DFT results

amorphous InGaZnO4 surface model (OH coverage = 6.9 nm⁻²), band of the O-H stretch of hydrogen-bonded OH bonded to Ga and In (one mode per cell) at the reacting site before the step O-SiH2(NHtBu)* + H2O → O-SiH2(OH)* + tBuNH2 (earlier: SiH2(NHtBu)2 binds at O-H and loses NHtBu as tBuNH2), 1.2 nm² per periodic cell | r2SCAN+rVV10 (remark: such values missed their lab check in r2SCAN+rVV10; one small patch, and a learned potential made the glass) | harmonic frequency: 3205 cm^-1 | ω_harm (D in place of H): 2339 cm^-1
Ga-Zn-O in the amorphous phase (Ga:Zn at. ratio 2:1), O atom (bonded to 3 Ga; 3.10 Å from the defect) at interstitial H (charge -1; as a hydroxyl; nearest metals Ga at 2.4 Å, Zn at 2.5 Å, Zn at 3.1 Å, Ga at 3.1 Å and Zn at 3.2 Å) | HSE06 on r2SCAN geometries (remark: such values missed their lab check; a learned potential made the glass; it may ionize in a larger cell; metals trap two of the electrons) | ¹⁷O NMR quadrupolar coupling parameter C_Q: 7.04 MHz
zircon-type ZrSiO4, defect pair of an Y dopant on a Zr site and the H interstitial, charge -1, spin 1/2, about C1 symmetry, nucleus: O with 1 H at 0.98 Å, 1 Si at 1.68 Å, 1 Zr at 2.33 Å and 1 Y at 2.50 Å, 2.33 Å from the atom with the most spin | DD-PBE0 on HSE06 geometries (remark: this charge is never the stable one) | isotropic hyperfine interaction with the oxygen-17 nucleus: 5.68 MHz | electron–nuclear dipolar coupling constant T for ¹⁷O (A∥ = A_iso + 2T): -0.88 MHz | quadrupolar coupling constant χ of oxygen-17: -6.29 MHz | spin density integrated over the atom's Voronoi cell: 0.026 electrons
amorphous SiO2 surface model (OH coverage = 4.1 nm⁻²), band of the O-H stretch of hydrogen-bonded OH bonded to Hf and Si (one mode per cell) at the reacting site after the step O-H* + (O)2Hf(NEtMe)2* → (O)3Hf(NEtMe)* + HNEtMe (earlier: Hf(NEtMe)4 binds at O-H and loses NEtMe as HNEtMe, then the grafted group loses NEtMe as HNEtMe to another O-H), 1.5 nm² per periodic cell | r2SCAN+rVV10 (remark: such values missed their lab check in r2SCAN+rVV10; one small patch, and a learned potential made the glass; the product may have lower forms) | harmonic frequency: 3569 cm^-1 | ω_harm (D in place of H): 2598 cm^-1
β-Si3N4(0001) with 6.0 NH2 and 6.0 NH per nm², reaction N-H* + SiCl4 → N-SiCl3* + HCl (first ligand exchange), 1.50 nm² cell | ωB97M-V//r2SCAN+rVV10 (remark: r2SCAN+rVV10 missed its lab check on barriers; a lower path may exist) | activation energy (largest minimum-to-saddle rise): 0.22 eV | energy of the transition state above the separated reactants: -0.21 eV | reverse barrier (from the adsorbed state): 0.24 eV
reaction Zr(cyclo[C(CH2)CHCHCHCH])(MeCp)* → Zr(MeCp)* + cyclo[C(CH2)CHCHCHCH]* on Si-terminated ZrSi2(021) (axes c < a < b) | RPBE//rev-vdW-DF2 (remark: a lower path, on which other bonds change too, may exist; only an estimate, as no saddle converged) | barrier height from the adsorbed reactant to the transition state: 1.45 eV
cubic gallium(III) arsenide, O dopant on an As site, charge +1, C3v symmetry, local vibrational mode: the highest of 2, 2-fold degenerate | r2SCAN | fraction of the mode's kinetic energy localized on the defect's O atom: 0.92 | squared amplitude of the normalized mass-weighted eigenvector on a Ga atom 2.02 Å from the defect O, largest of 3 such values: 0.02 | squared amplitude of the normalized mass-weighted eigenvector on a Ga atom 2.02 Å from the defect O, 2nd largest of 3 such values: 0.02 | fraction of the mode's kinetic energy on a Ga atom 2.02 Å from the defect's O atom (3rd largest fraction among 3 such atoms): 0.02
exchange reaction WH3(O)Cl(g) + SiH4(g) → WH4(O)(g) + SiH3Cl(g) | transition-state theory with Eckart tunneling on PW6B95-D3(BJ)//ωB97X-D3(BJ) (remark: not checked against measurements) | log10 k at 100 °C (high-pressure limit, k in cm³ molecule⁻¹ s⁻¹): -24.1 | log10 k at 200 °C (high-pressure limit, k in cm³ molecule⁻¹ s⁻¹): -21.4 | log10 k at 300 °C (high-pressure limit, k in cm³ molecule⁻¹ s⁻¹): -19.9 | log10 k at 400 °C (high-pressure limit, k in cm³ molecule⁻¹ s⁻¹): -18.9
free-standing (110) slab of tetragonal (P42/nmc) HfO2 with 6 cation layers, NH3 adsorbed on both surfaces at 1 per 26 Å² each, indexed to lattice parameters 3.6, 3.6 and 5.2 Å | PBEsol on r2SCAN+rVV10 geometries (remark: not checked against measurements; it may have no barrier to the lower form; the bare film was held to its symmetry; only metastable) | energy of adsorption on the initially bare film, per NH3 (negative when energetically favoured): -1.268 eV
surface reaction MoOCl4(ads) + B(ads) → MoOCl3(ads) + BCl(ads) on Mo(321) bearing 16.2 preadsorbed B per nm², slab cell with a surface area of 1.11 nm² | harmonic transition-state theory on rev-vdW-DF2 (remark: this method missed its lab check on clean surfaces' barriers; it may split as it lands; the surface itself rearranges; the search may have missed a lower arrangement of the layer; may be too fast, as any rise to the separated fragments isn't counted) | common logarithm of the rate constant of the forward reaction in s⁻¹ per site, at 200 °C and unit coverages: -2.7 | common logarithm of the rate constant of the forward reaction in s⁻¹ per site, at 300 °C and unit coverages: 0.0 | common logarithm of the rate constant of the forward reaction in s⁻¹ per site, at 400 °C and unit coverages: 1.9
hydroxylated (-111) surface of monoclinic ZrO2 with 4.5 bridging OH groups per nm², surface Zr atom (bonded to 6 O, and to N of the adsorbate; 1.3 Å below the adsorbate-free surface's top heavy atom) beside intact adsorbed BuNH2, areal coverage of 0.75 per square nanometer | PBEsol ΔSCF on r2SCAN+rVV10 geometries (remark: its lab check passed, but had no case like this; a bond of the surface opens; less sure for a transition metal in a compound) | Zr 3d5/2 chemical shift referenced to the substrate's own Zr 3d5/2 line: 0.18 eV
ordered Hf0.5Zr0.5O2 (space group #7), defect pair of a Ti dopant on a Hf site and the H interstitial, polar orthorhombic phase, Hf and Zr in alternate (001) planes, charge -2, spin 1/2, about C1 symmetry, nucleus: O with 1 Hf at 2.02 Å, 1 Ti at 2.12 Å and 1 Zr at 2.13 Å, 2.12 Å from the atom with the most spin | r2SCAN on HSE06 geometries | quadrupolar coupling constant χ of oxygen-17: 1.57 MHz | spin density integrated over the atom's Voronoi cell: 0.016 electrons
non-crystalline In–Ga–Zn oxide with [In]:[Ga]:[Zn] = 1:4:1, O atom (bonded to 3 Ga; 2.62 Å from the defect) at an O vacancy (charge +2; the missing O was bonded to 2 Ga and 1 Zn; nearest metals Ga at 1.6 Å, Ga at 2.4 Å, Zn at 2.7 Å, Ga at 3.0 Å and Ga at 3.5 Å) | r2SCAN (remark: not checked against measurements; a learned potential made the glass; includes a lasting rearrangement of the glass; without the cell's charged background, about 0.2 eV higher per unit of positive charge; with the core hole its sign may differ) | initial-state O 1s core-level binding energy shift relative to the O average in the defect-free film: 0.61 eV | initial-state chemical shift of the O 1s XPS binding energy from the same atom's defect-free value: 0.17 eV
P42/nmc tetragonal ZrO2 containing 9.38% gallium and 9.38% vanadium on the metal sites, fully relaxed, single Zr26Ga3V3O64 SQS | r2SCAN+rVV10 (remark: not checked against measurements; the tetragonal cell is distorted, and is tetragonal only on average) | minimum pseudocubic lattice parameter: 5.039 Å | intermediate edge length of the pseudocubic cell: 5.053 Å | longest pseudocubic lattice parameter: 5.268 Å
Ga-Zn-O in the amorphous phase (Ga:Zn at. ratio 1:1), O atom (bonded to 3 Ga; 3.24 Å from the defect) at an O vacancy with one H 2.8 Å away (charge -1; as H on metal; the missing O was bonded to 2 Ga and 1 Zn; the metals nearest to the vacant site are Ga at 1.5 Å, Zn at 1.9 Å, Ga at 2.1 Å, Zn at 3.3 Å and Ga at 3.4 Å) | HSE06 on r2SCAN geometries (remark: such values missed their lab check; a learned potential made the glass; metals trap two of the electrons) | ¹⁷O NMR quadrupolar coupling parameter C_Q: 5.97 MHz
In-Zn-O in the amorphous phase (In:Zn at. ratio 5:1), In atom (bonded to 5 O; 3.31 Å from the defect) at interstitial H (charge -1; as H on metal; nearest metals Zn at 1.7 Å, In at 2.0 Å, Zn at 2.5 Å, Zn at 3.2 Å and In at 3.3 Å) | r2SCAN (remark: not checked against measurements; a learned potential made the glass; usually not the lowest form at this charge; without the cell's charged background, about 0.2 eV higher per unit of positive charge; with the core hole its sign may differ) | initial-state In 1s core-level binding energy shift relative to the In average in the defect-free film: -0.14 eV | initial-state chemical shift of the In 1s XPS binding energy from the same atom's defect-free value: -0.05 eV
In-Ga-O in the amorphous phase (In:Ga at. ratio 3:1), O atom (neighbours In at 2.08 Å (which has 4 O), In at 2.09 Å (4 O), In at 2.18 Å (6 O); 2.89 Å from the defect) at an O vacancy with one H 3.4 Å away (charge 0; as H on metal; the missing O was bonded to 2 In and 1 Ga; the metals nearest to the vacant site are In at 2.0 Å, In at 2.1 Å, In at 3.4 Å, In at 3.5 Å and In at 3.7 Å) | HSE06 on r2SCAN geometries (remark: not checked against measurements; a learned potential made the glass; this form is never the stable one in HSE06) | ¹⁷O Fermi contact term: -99.0 MHz | principal ¹⁷O HFCC (smallest in magnitude): -73.0 MHz | intermediate-magnitude principal value of the ¹⁷O hyperfine tensor: -74.0 MHz | oxygen-17 principal hyperfine parameter A of largest magnitude: -152 MHz
α-PbO2-structured TiO2 with 4 Mg_Ti and 8 Sb_Ti substitutions in 12 formula units, minimum-energy configuration among those examined, at zero applied stress | PBEsol (remark: the same calculation in r2SCAN+rVV10 missed its lab check; these methods wrongly put other TiO2 phases below rutile; the α-PbO2-type cell's phonons weren't tested) | energy difference ΔE relative to the rutile structure: 158.3 meV per formula unit
ordered In0.25Al0.75As (space group #215), I dopant on an As site, atomically ordered alloy | r2SCAN with HSE06 band edges (remark: a charge may not be stable) | double donor level (+1/+2) above Ev: 1.66 eV | double donor level (+1/+2) below Ec: 0.49 eV | donor level (0/+1) above Ev: 1.69 eV | donor level (0/+1) below Ec: 0.46 eV
Co(tmeda)Cl2 adsorbed on Co/Si-terminated CoSi2(110), tmeda: tetramethylethylenediamine | rev-vdW-DF2 (remark: this method missed its lab check on binding energies; some starts fell apart, so it may be short-lived) | free energy of adsorption with harmonic vibrational contributions at 200 °C and 10 Pa: -0.84 eV | free energy of adsorption with harmonic vibrational contributions at 300 °C and 10 Pa: -0.51 eV | free energy of adsorption with harmonic vibrational contributions at 400 °C and 10 Pa: -0.19 eV
Pr-substituted Pbca HfO2 (antipolar orthorhombic), Pr/(all cations) = 12.5%, compensating O vacancy site fraction = 3.12%, fully relaxed, single Hf28Pr4O62 SQS | PBEsol (remark: not checked against measurements; the polar phase is strongly distorted) | E − E_Pca2_1: -1.5 meV per formula unit
zinc-blende indium(III) phosphide, defect pair of a Mg dopant on an In site and a P vacancy, charge +1, spin 1/2, about C3v symmetry, nucleus: In with 4 P at 2.55 to 2.59 Å, 4.02 Å from the atom with the most spin, mean of 6 alike | PBEsol on HSE06 geometries (remark: this charge is never the stable one; the isotropic part lacks core polarization) | A_iso(¹¹⁵In): 46.4 MHz | b(¹¹⁵In) (A∥ = a + 2b): 2.42 MHz
GeS2 (amorphous), reaction Ge-S + NH3 → Ge-NH2 + H-S of one molecule with one Ge-S bond, reactant state with the molecule at the site, one scissile bond of 2.15 Å picked for a low-energy TS, attacked Ge centre bearing 3 S, departing S bearing 2 Ge at 105° to the scissile bond | r2SCAN+rVV10 (remark: a learned potential made the glass) | internuclear distance r between the attacked germanium and the leaving sulfur: 2.20 Å | r(Ge_attacked–N_molecule): 1.99 Å | distance between the N of the molecule and the transferred H: 1.03 Å | r(leaving S···transferred H): 3.03 Å
formation of Ta(CH2)(CH3)2Cl2 and CHF3 from Ta(CH3)3Cl2 and CF3 via gas-phase abstraction | PW6B95-D3(BJ)//ωB97X-D3(BJ) (remark: the same calculation in ωB97M-V missed its lab check on activation energies) | Δ‡H at 298 K (doublet PES, referenced to separated reactants): 23.6 kJ mol⁻¹
metal-ferroelectric-metal stack of (001)-oriented P4mm KNbO3 and Pt(001) electrodes at zero bias, 16 cation planes thick, ending in NbO2 below and KO above, fcc Pt strained to fit the film, abrupt single-domain model, polarized toward the top interface | LDA on r2SCAN+rVV10 geometries (remark: the same calculation in HSE06 missed its lab check; a band edge is near the Fermi level in r2SCAN+rVV10, so carriers may spill into the film) | Φn (P pointing away from the interface): -0.06 eV | electron barrier Φe at the interface with positive bound polarization charge: -0.11 eV | p-type Schottky barrier with polarisation pointing away from the interface: 1.59 eV | p-type SBH (polarization into the interface): 1.63 eV
rs-GaN with 12.5 cation% Li and 12.5 cation% P, fully relaxed, single Ga36Li6P6N48 SQS | r2SCAN+rVV10 | effective coordination number around Ga: 5.3 | mean bond distance of Ga to its bonded neighbours: 2.067 Å | effective coordination number around P: 5.2 | mean bond distance of P to its bonded neighbours: 1.825 Å | effective coordination number around Li: 5.6 | mean bond distance of Li to its bonded neighbours: 2.180 Å
purple gold (AuAl2) (space group #225), vacancy-mediated migration of Na, substitutional on the Al site, paired with an Al vacancy, chemical potentials limited by the elemental phases or spontaneous vacancy formation, competing compounds neglected | r2SCAN (remark: this method missed its lab check; diffusion in real samples may be far faster) | Au-rich activation energy for diffusion via equilibrium vacancies: 1.99 eV | Al-rich activation energy for diffusion via equilibrium vacancies: 2.72 eV
alpha-bismuth(III) telluride, Ta dopant on a Bi site | DD-RSH-CAM | nearest-neighbour distance dNN of Ta (neighbour: Te), charge +2: 2.75 Å | Ta displacement from the ideal lattice site, charge state +2: 0.17 Å | nearest-neighbour distance dNN of Ta (neighbour: Te), charge +1: 2.80 Å | Ta displacement from the ideal lattice site, charge state +1: 0.23 Å | nearest-neighbour distance dNN of Ta (neighbour: Te), charge 0: 2.84 Å | Ta displacement from the ideal lattice site, charge state 0: 0.23 Å
disilicon dinitride oxide (Si2N2O) (space group #36), Sb dopant on a Si site, total magnetic moment 1 μB for q = -2 and 0 μB for q = -3, metastable configuration at q = -2 | HSE06 (remark: one charge is never the lowest (negative U); the same atoms are lower as another defect) | mass-weighted lattice relaxation ΔQ between the -2 and -3 charge states: 3.10 amu^½ Å | maximum atomic displacement between charge states -2 and -3: 0.48 Å
nitrogen substituting for oxygen together with added hydrogen near the amorphous HfO2/amorphous InGaZn4O7 interface, within non-crystalline InGaZn4O7, 0.5 Å from interface no. 1 | r2SCAN (remark: one site in one model; a metastable level in HSE06; the glass itself may hold the carrier; the passivant doesn't stay bonded at the defect; the same calculation in HSE06 missed its lab check) | (+1/0) charge transition level above the a-InGaZn4O7 VBM: 0.42 eV
Zr(CH3C(CH2)CH3)Br3 adsorbed on Al-terminated D023-ZrAl3(110) | rev-vdW-DF2 | total net Bader charge summed over the adsorbate atoms: -2.03 e | adsorption-induced work function shift Δφ for a surface area of 1.47 nm² per adsorbate: 0.04 eV | highest harmonic vibrational frequency of the adsorbate: 2996 cm^-1
Rh2Si (space group Pnma), (100) surface, Co2Si-type structure, axes b < a < c, 16.4 Å slab, relaxed in the 1×1 cell, cut between atomic planes 0.72 Å apart, with Rh outermost on both sides, on one of the slab's two faces, for the Rh atom 0.13 Å below the outermost atom | r2SCAN | outward displacement from the ideal bulk position: -0.12 Å | in-plane shift Δr∥ from the bulk lattice site: 0.13 Å | q_Bader: -0.45 e | nearest Rh–Si separation: 2.389 Å